Calculated properties

Within r²SCAN+U, Cs₂MnSn₃O₈ in R3m is found to have a formation energy from the elements of -1.9 eV atom⁻¹.

Within DFT-r2SCAN, Rh₂ZnIn in P4/mmm (remark: metallic, and in good metals electrons carry most of the heat) is found to have a carrier thermal conductivity at 300 K according to the Wiedemann–Franz law of 190 W/(m·K), a bulk/shear modulus ratio of 2.25, a longitudinal elastic wave velocity (vl) of 5.21 km s⁻¹, a vt of 2.75 km s⁻¹, a mean sound velocity vm of 3.08 km s⁻¹, a Debye temperature (ΘD) of 373 K and an amorphous limit of the lattice thermal conductivity of 0.99 W/(m·K).

Within DFT-r2SCAN, Zr₃PtAu₂Al₃ in P6̄2m is found to have a nearest-neighbour Au–Al distance of 2.62 Å, a nearest-neighbour Pt–Al distance of 2.64 Å and a nearest-neighbour Zr–Pt distance of 2.79 Å.

CaMg₁₄Ga in Amm2 was studied in DFT-r2SCAN, where its mean atomic volume equals 23 Å³/atom.

NaH4F5 in I41/a was studied in r²SCAN shifted to the HSE06 gap, where its absorption threshold for vertical transitions at α = 1 μm⁻¹ equals 10.03 eV, its computed E_onset − Eg equals 0.13 eV, its absorption threshold for vertical transitions at α = 10 μm⁻¹ equals 10.66 eV, its optical absorption coefficient for vertical transitions at a wavelength of 589 nm equals 0.00 per μm and its photovoltaic efficiency limit of a 0.5 μm film from direct optical transitions equals 0.0 %.

Within DFT-r2SCAN, CsNaLaF5 in C2/c is found to have an effective mass of electrons at an angle of 10° to [101̄] of 0.55 m_e and an electron effective mass perpendicular to that direction of 0.63 m_e.

Ca₃Cd₂O₅ in C2/m was studied in DFT-r2SCAN, where its r²SCAN bandgap excluding SOC equals 2.28 eV.

Within DFT-r2SCAN, BaSrCuO₃ in C2/m is found to have a pressure derivative of the band gap of 1.9 meV/GPa, a computed slope of Eg versus the natural logarithm of volume of -0.19 eV, a computed direct band gap deformation potential ∂Eg,dir/∂ln V of -0.19 eV, a logarithmic volume derivative of the magnetic moment of 0.08 and a bulk modulus of 98.1 GPa.